Computed values

With HSE06 on HSE06+D3(BJ) geometries, we obtain for a Se atom (bonded to 3 W at 2.51 to 2.53 Å and 1 Hf at 3.33 Å; 1.6 Å into the monolayer WSe2 from the interface) in a stack of a-HfO$_2$/1L-WSe$_2$ heterostructure (remark: one small model of the interface) an IAO-derived net atomic charge q(Se) in the ground state of -0.15 e.